With PBE0-D3(BJ)/SMD//B3LYP-D4 with no outer waters, we obtain for the aqueous conversion of [Ca(C2H4NO2)(OH)(H2O)5] (capped trigonal prismatic, singlet, ligand bound by 1 carboxyl O) to [Ca(C2H4NO2)(OH)(H2O)4] (capped trigonal prismatic, singlet, ligand bound by 1 amine N and 1 carboxyl O) (balanced by liquid water; ligand, in any protonation state: glycinate) (remark: not checked against measurements) a standard Gibbs energy change (ΔG°, 25 °C) of -5.2 kJ mol⁻¹.

With transition-state theory on rev-vdW-DF2//r2SCAN+rVV10, we obtain for the reaction SiH3CH3(g) + H* → SiH2CH3* + H2(g) (exchange with a surface group; the two bonds swap partners) at a surface Ge atom on H-covered Ge(111) (1.25 nm² cell) (remark: not checked against measurements) a lg(r/s⁻¹) per free surface site, gas → TS, 1 Torr, 300 °C of -15.1, a lg(r/s⁻¹) per free surface site, gas → TS, 1 Torr, 400 °C of -12.4, a lg(r/s⁻¹) per free surface site, gas → TS, 1 Torr, 500 °C of -10.4 and a log10 of the rate coefficient in s⁻¹ for crossing the barrier out of the adsorbed state at 300 °C of -6.6.

With HISS, we obtain for Co on Ti's site in anatase TiO2 in I41/amd (net spin 3 μB at charge +2 and 2 μB at charge +1, in a metastable form at charge +2) (remark: the same atoms are lower as another defect) a configuration-coordinate difference ΔQ between the q = +2 and q = +1 equilibrium geometries of 2.41 amu^½ Å and a maximum atomic displacement between charge states +2 and +1 of 0.20 Å.

With r2SCAN with semicore states, we obtain for a Ga atom (bonded to 4 O at 1.82 to 1.90 Å) (the higher in coupling of 2 such) in amorphous Ga-Zn-O with Ga:Zn = 2:1 (defect-free, melt-quenched sample 4) (remark: such values missed their lab check; a learned potential made the glass) a NQCC C_Q for Ga-71 of -17.7 MHz.

With HSE06 ΔSCF, we obtain for a Zr atom (bonded to 6 O at 2.04 to 2.28 Å; 3.8 Å from the defect's centre; 1.4 Å into the orthorhombic Hf0.5Zr0.5O2 from the interface) at an O vacancy with added H (charge +3; 1.4 Å into the amorphous SiO2 from the interface) in a stack of orthorhombic-phase (100) Hf0.5Zr0.5O2 on top of a-SiO2 (remark: atoms' shifts narrowly missed their lab check; one small model of the interface; the alloy is an ordered stand-in; includes a wider rearrangement of the stack; atoms move off their sites; the passivant doesn't stay bonded at the defect) an EB(Zr 3d, with defect) − EB(Zr 3d, same atom without defect) of 1.32 eV.

Calculations on the Ba_Hf–Sn_Hf complex in monoclinic hafnium oxide in P2_1/c, no. 14 (charge -1, spin 1/2, about C1 symmetry, nucleus: Hf with 8 O at 2.05 to 2.85 Å, 2.14 Å from the atom with the most spin) with DD-PBE0 on HSE06 geometries yield a ∫(ρ↑ − ρ↓) dV over the atom's Voronoi cell of -0.007 electrons.

Calculations on V_Ga near the Al2O3/In0.5Ga0.5As(001) interface with As termination (at a depth of 5.4 Å in In0.5Ga0.5As, measured from interface 1 between its upper As-terminated (001) face and Al2O3) with TASK (remark: one site in one model; shallow levels aren't counted; the defect moves or rebonds away from this site) yield an energetically favoured charge state with EF at the top of the In0.5Ga0.5As valence band of 1 e and a q(EF = E_CBM), In0.5Ga0.5As of -3 e.

Calculations on a short-circuited VN(111)/ZnO(0001)/VN(111) capacitor with a wurtzite film and N-terminated electrodes (single-domain film of 8 cation layers, sharp interfaces, rocksalt VN electrodes strained to the film lattice) with r2SCAN+rVV10 (remark: not checked against measurements) yield a minor principal strain imposed on the electrode to fit the film (positive in tension) of -3.5 % and a higher principal misfit strain in the electrode fitted to the film (+ tensile, − compressive) of -3.5 %.

Calculations on an O atom (neighbours Zn at 2.13 Å (which has 4 O), In at 2.16 Å (6 O), In at 2.16 Å (5 O), In at 2.24 Å (6 O); 1.73 Å from the defect) at an O vacancy (charge +2; the missing O was bonded to 3 In and 1 Zn; nearest metals Zn at 2.0 Å, In at 2.4 Å, In at 2.5 Å, In at 2.6 Å and In at 3.3 Å) in amorphous In-Zn oxide (In:Zn = 2:1) with r2SCAN with half a core hole (remark: such values missed their lab check; a learned potential made the glass) yield an O K-edge XANES onset shift (same atom, with defect minus without) of 0.18 eV and a centre-of-gravity shift of the O K-edge absorption spectrum with respect to the same atom in the defect-free cell of -0.51 eV.

With r2SCAN+rVV10, we obtain for the Au(001)/wz-Al0.67Sc0.33N(0001)/Au(001) heterostructure under short-circuit conditions (8 cation layers thick, ordered alloy with minority cations in zigzag chains, fcc Au strained to match the film, abrupt interfaces, single domain) (remark: the same calculation in HSE06 missed its lab check) a Φn (P pointing away from the interface) of 2.02 eV, a φBn at the interface where P points from the film into the electrode of 1.41 eV, a hole Schottky barrier height with polarization pointing away from the interface of 1.07 eV and a hole Schottky barrier height with polarization pointing toward the interface of 1.68 eV.

Calculations on the unimolecular decomposition Fe(C6H6)(C4H6)⁻ → C6H6 + Fe(C4H6)⁻ in vacuum (ligand: butadiene) with ωB97M-V//ωB97X-D3(BJ) (remark: not checked against measurements; the double hybrid and the other functionals disagree; a ground state's spin is unsure; spin-contaminated; the ion is at best metastable) yield a dissociation energy (T = 0 K) of 1.04 eV.

Calculations on a single Ti adatom at a type-A step edge (square microfacet) of Pt(111) with transition-state theory on RPBE with PBEsol's prefactor (remark: the same calculation in r2SCAN+rVV10 missed its lab check on barriers) yield a single-path rate of terrace migration by hopping at 25 °C of 2e+09 s⁻¹, a single-path rate of terrace migration by hopping at 100 °C of 9.4e+09 s⁻¹, a single-path rate of terrace migration by hopping at 250 °C of 5.3e+10 s⁻¹ and a single-path rate of terrace migration by hopping at 400 °C of 1.4e+11 s⁻¹.

With RPBE//rev-vdW-DF2, we obtain for Ir(acac)2* + O* → Ir(acac)* + CH3C(O)2CHC(CH3)O* on Ir(100) (acac: acetylacetonate) (remark: the saddle is only one stage's, and another may be higher; the barrier may be too low, as DFT didn't follow the whole path; the barrier may be far too high, as the path may not begin at the reactant's lowest pose; DFT didn't follow the whole path; the saddle is mainly another motion than the bond's breaking) an activation energy relative to the separately adsorbed reactants of 1.30 eV.

With r2SCAN, we obtain for the Br_O defect in indium gallium zinc oxide (ZnInGaO4) in R3m, no. 160 (ordered approximation, O position with 1 Ga + 3 Zn in the first coordination shell, net defect charge +1) a Br displacement from the ideal lattice site of 0.34 Å.

Calculations on HCHO(ads) → HCO(ads) + H(ads) on Ru(0001) with 1.3 nm⁻² of preadsorbed 2,3-dimethylbutadiene (1.59 nm² cell, dmbd: 2,3-dimethylbutadiene) with r2SCAN+rVV10//rev-vdW-DF2 (remark: the same calculation in rev-vdW-DF2 missed its lab check on clean surfaces' barriers; any barrier to entering the layer is left out) yield an apparent activation energy relative to the gas-phase reactant of -1.55 eV.

Calculations on the Fe_Ga–P_N complex in gallium nitride (GaN) (charge +1, spin 2, about C3v symmetry, nucleus: Ga with 4 N at 1.92 to 1.98 Å, 2.91 Å from the atom with the most spin, mean of 3 alike) with PBEsol on HSE06 geometries (remark: may be spin-contaminated; the isotropic part lacks core polarization) yield a Fermi contact term for ⁶⁹Ga of 7.45 MHz and an anisotropic part (A∥ − a_iso)/2 of the ⁶⁹Ga hyperfine interaction of 1.09 MHz.

With HSE06 on r2SCAN geometries, we obtain for an O atom (bonded to 3 Ga; 2.48 Å from the defect) at an O vacancy (charge +2; the missing O was bonded to 3 Ga; nearest metals Ga at 1.9 Å, Ga at 2.4 Å, Ga at 2.7 Å, Ga at 3.0 Å and Ga at 3.2 Å) in non-crystalline Ga2O3 (remark: such values missed their lab check; a learned potential made the glass) a NQCC C_Q for ¹⁷O of 7.11 MHz.

Calculations on a B atom (bonded to 4 H and B; one of 2 alike) of intact adsorbed B2H6 on clean, distorted cubic TaN(100) surface (areal coverage of 0.65 per square nanometer) with r2SCAN ΔSCF on r2SCAN+rVV10 geometries (remark: its lab check passed, but had no case like this; the thin slab distorts; the surface is metastable, as it has a lower form; the slab is probably too thin, so it may be 0.4 eV off; at best metastable, as a reacted form is lower) yield a BE(B 1s) relative to the Fermi edge with single-line experimental calibration of 189.78 eV.

With r2SCAN, we obtain for an O atom (bonded to 2 Ga and 1 Zn; 1.64 Å from the defect) at interstitial H (charge +1; as a hydroxyl; nearest metals Zn at 2.3 Å, Zn at 2.4 Å, Ga at 2.5 Å, Zn at 2.6 Å and Ga at 2.7 Å) in amorphous In-Ga-Zn-O (In:Ga:Zn = 1:3:6) (remark: not checked against measurements; a learned potential made the glass; without the cell's charged background, about 0.2 eV higher per unit of positive charge; with the core hole its sign may differ) an O 1s binding energy shift without final-state effects, relative to the O average in the defect-free film of 0.38 eV and an O 1s binding energy shift in the initial-state approximation, relative to the same atom without the defect of 0.31 eV.

Calculations on an O atom (bonded to 1 Ga and 3 Zn; 3.50 Å from the defect) at an O vacancy (charge +2; the missing O was bonded to 2 Ga and 1 Zn; nearest metals Ga at 2.0 Å, Ga at 2.1 Å, Zn at 2.5 Å, Ga at 3.3 Å and Ga at 3.4 Å) in amorphous Ga-Zn-O with Ga:Zn = 1:1 with LAK on r2SCAN geometries (remark: such values missed their lab check; a learned potential made the glass) yield a NQCC C_Q for ¹⁷O of 1.35 MHz.

Calculations on the reaction Al-N + NH3 → Al-NH2 + H-N of one molecule with one Al-N bond in glassy Al3O3N (one typical bond, r(Al–N) = 1.91 Å, CN(attacked Al) = 1 O + 3 N, CN(leaving N) = 4 Al, θ at N = 87°, 113°, 114° relative to the bond) with rev-vdW-DF2 on r2SCAN+rVV10 geometries (remark: not checked against measurements; a learned potential made the glass; other bonds change too; the search is unsure in glasses with a metal) yield a reactant complex energy with respect to the isolated molecule and the empty glass of 2.00 eV.

With HSE06, we obtain for C on N's site next to C on N's site in wurtzite AlN in P63mc (charge -1, spin 1/2, about Cs symmetry, nucleus: Al with 3 N at 1.89 to 1.92 Å and 1 C at 1.92 Å, 1.92 Å from the atom with the most spin, mean of 2 alike) (remark: the isotropic part lacks core polarization) a smallest-magnitude principal component of A(²⁷Al) of 4.43 MHz, an aluminum-27 A-tensor principal value ranked second by magnitude of 4.98 MHz and a largest-magnitude principal component of A(²⁷Al) of 18.8 MHz.

Calculations on the Zn_Si–Ni_i complex in silicon (Si) (charge 0, spin 1, about C3v symmetry, nucleus: Si with 4 Si at 2.34 to 2.37 Å and 1 Ni at 2.59 Å, 2.59 Å from the atom with the most spin, mean of 3 alike) with HSE06 (remark: the ground state is unsure; the isotropic part lacks core polarization) yield a weakest principal silicon-29 hyperfine coupling of 3.21 MHz, a ²⁹Si principal hyperfine coupling constant (intermediate in magnitude) of 3.31 MHz and a ²⁹Si A-tensor eigenvalue of greatest magnitude of 5.84 MHz.

Calculations on Ni(CH3C(CH2)CH3)(tmeda)Cl adsorbed on Al-terminated Ni2Al3(10-11) (tmeda: tetramethylethylenediamine) with optB88-vdW//rev-vdW-DF2 (remark: the same calculation in rev-vdW-DF2 missed its lab check; a pose with a barely broken bond is lower; some starts fell apart, so it may be short-lived) yield a formation energy relative to Ni(s), CH4(g), NH3(g), HCl(g) and H2(g) of 6.73 eV.

With r2SCAN+rVV10, we obtain for a single Ni atom adsorbed on the Co(0001) surface at a biaxial tensile strain of 3% (remark: not checked against measurements) a minimum activation energy for surface diffusion by hopping of 0.056 eV.

With r2SCAN+rVV10, we obtain for the band of the in-plane vibration of H bonded to three Rh (8 modes per cell) at the reacting site after the step SiH3* → SiH2* + H* (earlier: SiH4 dissociates at its bond to H) on bare Rh(111) (1.0 nm² cell) (remark: such values missed their lab check in r2SCAN+rVV10; two H had left the Si atom beforehand, which the equation doesn't show; the product may have lower forms) a harmonic frequency ω of the band's lowest-frequency mode of 740 cm^-1 and a highest harmonic frequency in the band of 830 cm^-1.

Calculations on a shorted capacitor of wurtzite Al0.67Sc0.33N (0001) between Pt(111) electrodes (8 cation planes thick, ordered alloy with zigzag chains of the rarer cation, fcc Pt strained to fit the film, abrupt single-domain model, polarized from bottom to top, with one N vacancy in the layer of cation plane 2 from the bottom, one per 55 Å², neutral cell) with LDA on r2SCAN+rVV10 geometries (remark: not checked against measurements) yield an uncorrected energy cost of creating a vacancy, taking N2 at 0 K as the reference state of 3.71 eV.

Calculations on a regular Ga atom (as a self-trapping site) near the interface of amorphous SiO2 on amorphous InGaZnO4 (2.0 Å deep in the a-InGaZnO4 layer measured from interface 1, bonded to 4 O) with TASK (remark: one site in one model; shallow levels aren't counted) yield a stable charge state across the a-InGaZnO4 band gap of 0.00 e.

With rev-vdW-DF2, we obtain for the reaction SiH3CH3* → CH3* + SiH3* on Si-terminated tetragonal WSi2(112) precovered with 14.5 Si per nm² (1.24 nm² cell) (remark: this method missed its lab check on clean surfaces' barriers; the surface itself rearranges; an adsorbed state may be short-lived; the layer rearranges into a lower form than its reference; the search may have missed a lower arrangement of the layer) an activation barrier for the back reaction starting from separately adsorbed products of 3.30 eV.

Calculations on HfO2, tetragonal, S.G. P42/nmc, cation sites 6.25% Ca and 6.25% W (fully relaxed Hf28Ca2W2O64 supercell, one special quasi-random structure) with PBEsol (remark: not checked against measurements; the tetragonal cell is distorted, and is tetragonal only on average) yield an average ion-clamped dielectric constant ε∞ of 5.18.

Calculations on N on P's site next to a vacancy of In in zinc-blende InP in F-43m (charge -2, spin 1/2, about Cs symmetry) with DD-PBE0 on HSE06 geometries yield a spin population summed over all In atoms of 0.05 electrons, a spin population summed over all N atoms of 0.01 electrons and a spin population summed over all P atoms of 0.95 electrons.

Calculations on vacancy-assisted Au migration in tantalum hemicarbide (Ta2C) in P-3m1, no. 164 (substitutional on the Ta site, paired with V_Ta) with RPBE on r2SCAN geometries (remark: not checked against measurements; activation energies built on it missed their lab check) yield an Em in the (001) plane of 3.14 eV, an upper limit on the migration energy for diffusion in all three dimensions of 4.68 eV and a peak energy of the highest impurity–vacancy exchange step, measured from the most strongly bound impurity–vacancy pair of 2.01 eV.